First-principles data

With r²SCAN+SOC, we obtain for Cl6 Cs3 La1 [C2/c] a valence-band spin splitting of 0.00 meV, an α (VB spin splitting) of 0.00 eV Å, a CB spin splitting of 0.00 meV and a spin-splitting strength α in the conduction band of 0.00 eV Å.
Calculations on K1 Np3 O12 Tl2 [R3̄m] with r²SCAN+SOC yield a valence-band spin splitting of 0.00 meV, an α (VB spin splitting) of 0.00 eV Å, a CB spin splitting of 0.00 meV and a spin-splitting strength α in the conduction band of 0.00 eV Å.
With r²SCAN+SOC, we obtain for C₆H₁₁O₅N [P1] a valence-band spin splitting of 0.00 meV and a CB spin splitting of 0.00 meV.
Calculations on C₇H₁₂CuN₅S₃ [P2₁/m] with r²SCAN+SOC yield a valence-band spin splitting of 0.00 meV, an α (VB spin splitting) of 0.00 eV Å, a CB spin splitting of 0.00 meV and a spin-splitting strength α in the conduction band of 0.00 eV Å.
Calculations on H2 I1 Rb1 S1 [Pmma] with r²SCAN+SOC yield a valence-band spin splitting of 0.00 meV, an α (VB spin splitting) of 0.00 eV Å, a CB spin splitting of 0.00 meV and a spin-splitting strength α in the conduction band of 0.00 eV Å.
Calculations on Ba3 Bi2 O8 [R3̄m] with r²SCAN+SOC yield a valence-band spin splitting of 0.00 meV, an α (VB spin splitting) of 0.00 eV Å, a CB spin splitting of 0.00 meV and a spin-splitting strength α in the conduction band of 0.00 eV Å.
With r²SCAN+SOC, we obtain for Bi2 Mg1 Sr2 [Cmc2₁] a valence-band spin splitting of 56 meV, an α (VB spin splitting) of 1.4 eV Å, a CB spin splitting of 5 meV and a spin-splitting strength α in the conduction band of 0.39 eV Å.
With r²SCAN+SOC, we obtain for Sn2GeTe3 [Pm] a valence-band spin splitting of 77 meV, an α (VB spin splitting) of 2.3 eV Å, a CB spin splitting of 67 meV and a spin-splitting strength α in the conduction band of 1.8 eV Å.
With r²SCAN+SOC, we obtain for Cd2 O3 Sr1 [Immm] a valence-band spin splitting of 0.00 meV, an α (VB spin splitting) of 0.00 eV Å, a CB spin splitting of 0.00 meV and a spin-splitting strength α in the conduction band of 0.00 eV Å.
With r²SCAN+SOC, we obtain for beta-Hg(IO₃)₂ a valence-band spin splitting of 7 meV, an α (VB spin splitting) of 0.09 eV Å, a CB spin splitting of 60 meV and a spin-splitting strength α in the conduction band of 0.41 eV Å.
Calculations on alpha-PbO2-type SnO₂ with r²SCAN+SOC yield a valence-band spin splitting of 0.00 meV, an α (VB spin splitting) of 0.00 eV Å, a CB spin splitting of 0.00 meV and a spin-splitting strength α in the conduction band of 0.00 eV Å.
Calculations on F1 S1 Y1 [R3̄m] with r²SCAN+SOC yield a valence-band spin splitting of 0.00 meV, an α (VB spin splitting) of 0.00 eV Å, a CB spin splitting of 0.00 meV and a spin-splitting strength α in the conduction band of 0.00 eV Å.
Calculations on K1 S2 Sc1 [R3̄m] with r²SCAN+SOC yield a valence-band spin splitting of 0.00 meV, an α (VB spin splitting) of 0.00 eV Å, a CB spin splitting of 0.00 meV and a spin-splitting strength α in the conduction band of 0.00 eV Å.
With r²SCAN+SOC, we obtain for Ba1 Bi1 F7 Mg1 [P2₁/c] a valence-band spin splitting of 0.00 meV, an α (VB spin splitting) of 0.00 eV Å, a CB spin splitting of 0.00 meV and a spin-splitting strength α in the conduction band of 0.00 eV Å.
Calculations on C₅H₁₂N₈O₈ [I4̄] with r²SCAN+SOC yield a valence-band spin splitting of 1 meV and a CB spin splitting of 0.00 meV.
Calculations on C₁₃H₁₄O₇ [C2/c] with r²SCAN+SOC yield a valence-band spin splitting of 0.00 meV, an α (VB spin splitting) of 0.00 eV Å, a CB spin splitting of 0.00 meV and a spin-splitting strength α in the conduction band of 0.00 eV Å.
Calculations on Zr2Ni2InSb [I-42d] with r²SCAN+SOC yield a valence-band spin splitting of 5 meV, a CB spin splitting of 0.00 meV and a spin-splitting strength α in the conduction band of 0.17 eV Å.
With r²SCAN+SOC, we obtain for Cs2 F5 Rb3 [C2/m] a valence-band spin splitting of 0.00 meV, an α (VB spin splitting) of 0.00 eV Å, a CB spin splitting of 0.00 meV and a spin-splitting strength α in the conduction band of 0.00 eV Å.
With r²SCAN+SOC, we obtain for Cs4V2Se7 [C2/m] a valence-band spin splitting of 0.00 meV, an α (VB spin splitting) of 0.00 eV Å, a CB spin splitting of 0.00 meV and a spin-splitting strength α in the conduction band of 0.00 eV Å.
Calculations on C₁₂H₁₁N₅O [P2₁] with r²SCAN+SOC yield a valence-band spin splitting of 0.00 meV and a CB spin splitting of 0.00 meV.
With r²SCAN+SOC, we obtain for Au1 I6 Rb1 [P1̄] a valence-band spin splitting of 0.00 meV, an α (VB spin splitting) of 0.00 eV Å, a CB spin splitting of 0.00 meV and a spin-splitting strength α in the conduction band of 0.00 eV Å.
Calculations on Au1 P1 Rb1 [Cmce] with r²SCAN+SOC yield a valence-band spin splitting of 0.00 meV, an α (VB spin splitting) of 0.00 eV Å, a CB spin splitting of 0.00 meV and a spin-splitting strength α in the conduction band of 0.00 eV Å.
Calculations on C₁₂H₁₀N₄O₂ [P2₁/c] with r²SCAN+SOC yield a valence-band spin splitting of 0.00 meV, an α (VB spin splitting) of 0.00 eV Å, a CB spin splitting of 0.00 meV and a spin-splitting strength α in the conduction band of 0.00 eV Å.
Calculations on Cl1 F2 Rb1 [P6₃/mmc] with r²SCAN+SOC yield a valence-band spin splitting of 0.00 meV, an α (VB spin splitting) of 0.00 eV Å, a CB spin splitting of 0.00 meV and a spin-splitting strength α in the conduction band of 0.00 eV Å.
With r²SCAN+SOC, we obtain for Ag2 Ge1 Hg1 S1 Se3 [Cm] a valence-band spin splitting of 5 meV, an α (VB spin splitting) of 0.61 eV Å, a CB spin splitting of 6 meV and a spin-splitting strength α in the conduction band of 0.53 eV Å.
Calculations on C2 Ca1 N2 O2 [R3c] with r²SCAN+SOC yield a valence-band spin splitting of 0.00 meV and a CB spin splitting of 0.00 meV.
With r²SCAN+SOC, we obtain for melilite-type Ba₂ZnGe₂OS₆ a valence-band spin splitting of 0.00 meV and a CB spin splitting of 0.00 meV.
With r²SCAN+SOC, we obtain for Br4 Ca4 Ge1 [C2/m] a valence-band spin splitting of 0.00 meV, an α (VB spin splitting) of 0.00 eV Å, a CB spin splitting of 0.00 meV and a spin-splitting strength α in the conduction band of 0.00 eV Å.
Calculations on H2 Na4 O1 [Pbam] with r²SCAN+SOC yield a valence-band spin splitting of 0.00 meV, an α (VB spin splitting) of 0.00 eV Å, a CB spin splitting of 0.00 meV and a spin-splitting strength α in the conduction band of 0.00 eV Å.
With r²SCAN+SOC, we obtain for ZnBr₂·2H₂O [Immm] a valence-band spin splitting of 0.00 meV, an α (VB spin splitting) of 0.00 eV Å, a CB spin splitting of 0.00 meV and a spin-splitting strength α in the conduction band of 0.00 eV Å.
Calculations on (C₆H₁₈N₂)Cl₂ [P1̄] with r²SCAN+SOC yield a valence-band spin splitting of 0.00 meV, an α (VB spin splitting) of 0.00 eV Å, a CB spin splitting of 0.00 meV and a spin-splitting strength α in the conduction band of 0.00 eV Å.
Calculations on In1 La1 Sr2 Te4 [P2/m] with r²SCAN+SOC yield a valence-band spin splitting of 0.00 meV, an α (VB spin splitting) of 0.00 eV Å, a CB spin splitting of 0.00 meV and a spin-splitting strength α in the conduction band of 0.00 eV Å.